Simulation summary

We ran r2SCAN meta-GGA on a Ga atom (bonded to 4 O; 2.88 Å from the defect) at an O vacancy (charge +2; the missing O was bonded to 2 Ga and 1 Zn; nearest metals Ga at 2.2 Å, Zn at 2.5 Å, Ga at 2.9 Å, Ga at 3.0 Å and Ga at 3.2 Å) in amorphous mixed oxide of indium, gallium and zinc in the atomic proportions 1:4:1 (remark: such values missed their lab check; a learned potential made the glass; includes a lasting rearrangement of the glass) and found that its quadrupole coupling C_Q of ⁷¹Ga is -27.5 MHz and its field-gradient asymmetry η is 0.50.

When a Ga atom (neighbours O at 1.88, 1.90, 1.98 and 2.01 Å; H at 1.65 Å; nearest metal Ga at 2.95 Å; 1.65 Å from the defect) at an O vacancy holding two H (charge +2; as one H on metal and a hydroxyl; the missing O was bonded to 2 Ga and 1 Zn; nearest metals Zn at 1.7 Å, Ga at 1.8 Å, Ga at 3.1 Å, Ga at 3.3 Å and Ga at 3.3 Å) in amorphous gallium zinc oxide with an atomic Ga:Zn ratio of 2:1 is calculated with HSE06 on r2SCAN geometries (remark: such values missed their lab check; a learned potential made the glass; includes a lasting rearrangement of the glass), the quadrupole coupling C_Q of ⁷¹Ga is -11.8 MHz and the field-gradient asymmetry η is 0.52.

We ran HSE06 on r2SCAN geometries on a Ga atom (bonded to 4 O; to 5 O without the defect; 2.18 Å from the defect) at an O vacancy holding one H (charge +1; as H on metal; the missing O was bonded to 3 Ga; nearest metals Ga at 1.9 Å, Ga at 1.9 Å, Ga at 2.2 Å, Ga at 3.2 Å and Ga at 3.4 Å) in amorphous Ga2O3 (remark: such values missed their lab check; a learned potential made the glass) and found that its quadrupole coupling C_Q of ⁷¹Ga is 29.0 MHz.

We ran LAK on r2SCAN geometries on a Ga atom (bonded to 4 O; 3.10 Å from the defect) at interstitial H (charge -1; as H on metal; nearest metals Ga at 1.8 Å, In at 1.9 Å, Ga at 3.1 Å, Ga at 3.3 Å and Ga at 3.3 Å) in amorphous In-Ga-Zn oxide (In:Ga:Zn = 1:3:2) (remark: such values missed their lab check; a learned potential made the glass; usually not the lowest form at this charge; includes a lasting rearrangement of the glass) and found that its quadrupole coupling C_Q of ⁷¹Ga is -23.2 MHz.

When a Ga atom (bonded to 4 O at 1.83 to 1.87 Å) in amorphous indium gallium oxide with an atomic In:Ga ratio of 1:1 (defect-free, quenched sample 5) is calculated with r2SCAN with semicore states (remark: such values missed their lab check; a learned potential made the glass; the sign means little, as η is near 1), the quadrupole coupling C_Q of ⁷¹Ga is -9.7 MHz.

We ran HSE06 on r2SCAN geometries on a Ga atom (with a share of the trapped electrons; neighbours O at 1.86, 1.90 and 1.91 Å; nearest metal Ga at 2.61 Å; 3.68 Å from the defect) at interstitial H (charge -1; as a hydroxyl; nearest metals Ga at 2.4 Å, Ga at 2.6 Å, Zn at 2.7 Å, Ga at 3.0 Å and Ga at 3.2 Å) in amorphous gallium zinc oxide with an atomic Ga:Zn ratio of 5:1 (remark: such values missed their lab check; a learned potential made the glass; metals trap two of the electrons; includes a lasting rearrangement of the glass) and found that its quadrupole coupling C_Q of ⁷¹Ga is -25.1 MHz and its field-gradient asymmetry η is 0.36.

When a Ga atom (with a share of the trapped electrons; neighbours O at 1.84, 1.88 and 1.89 Å; nearest metal In at 2.63 Å; 4.05 Å from the defect) at interstitial H (charge -1; as a hydroxyl; nearest metals Zn at 2.3 Å, Zn at 2.4 Å, Ga at 2.5 Å, Ga at 2.6 Å and Zn at 2.7 Å) in amorphous mixed oxide of indium, gallium and zinc in the atomic proportions 2:3:1 is calculated with HSE06 on r2SCAN geometries (remark: such values missed their lab check; a learned potential made the glass; metals trap two of the electrons, and in HSE06 such forms are almost never as stable as charge +1), the quadrupole coupling C_Q of ⁷¹Ga is -17.4 MHz and the field-gradient asymmetry η is 0.24.

We ran HSE06 on r2SCAN geometries on a Ga atom (bonded to 5 O; 3.17 Å from the defect) at interstitial H (charge +1; as a hydroxyl; nearest metals Ga at 2.4 Å, Ga at 2.5 Å, Zn at 2.9 Å, In at 3.1 Å and Ga at 3.2 Å) in amorphous In-Ga-Zn oxide (In:Ga:Zn = 1:2:1) (remark: such values missed their lab check; a learned potential made the glass) and found that its quadrupole coupling C_Q of ⁷¹Ga is -22.6 MHz.

We ran LAK on r2SCAN geometries on a Ga atom (bonded to 4 O; 3.82 Å from the defect) at an O vacancy holding one H (charge -1; as H on metal; the missing O was bonded to 1 Ga and 2 Zn; nearest metals Zn at 1.5 Å, Zn at 2.1 Å, Ga at 2.7 Å, Ga at 2.9 Å and Ga at 3.4 Å) in amorphous gallium zinc oxide with an atomic Ga:Zn ratio of 1:1 (remark: such values missed their lab check; a learned potential made the glass; metals trap two of the electrons) and found that its quadrupole coupling C_Q of ⁷¹Ga is 14.4 MHz.

When a Ga atom (bonded to 5 O at 1.91 to 2.00 Å) in amorphous indium gallium oxide with an atomic In:Ga ratio of 1:2 (defect-free, quenched sample 6) is calculated with r2SCAN with semicore states (remark: such values missed their lab check; a learned potential made the glass), the quadrupole coupling C_Q of ⁷¹Ga is -17.7 MHz.

When a Ga atom (neighbours O at 1.86, 1.89, 1.92 and 2.04 Å; H at 1.82 Å; nearest metal Ga at 3.05 Å; 1.82 Å from the defect) at an O vacancy holding one H (charge -1; as H on metal; the missing O was bonded to 3 Ga; nearest metals Ga at 1.9 Å, Ga at 2.1 Å, Ga at 2.2 Å, Ga at 3.2 Å and Ga at 3.3 Å) in amorphous indium gallium oxide with an atomic In:Ga ratio of 1:5 is calculated with r2SCAN meta-GGA (remark: such values missed their lab check; a learned potential made the glass; metals trap two of the electrons, and in HSE06 such forms are almost never as stable as charge +1), the quadrupole coupling C_Q of ⁷¹Ga is -17.0 MHz and the field-gradient asymmetry η is 0.73.

When a Ga atom (bonded to 4 O at 1.81 to 1.89 Å) (the higher in coupling of 2 such) in amorphous Ga-Zn oxide (Ga:Zn = 1:2) (defect-free, quenched sample 4) is calculated with LAK on r2SCAN geometries (remark: such values missed their lab check; a learned potential made the glass), the quadrupole coupling C_Q of ⁷¹Ga is 15.3 MHz.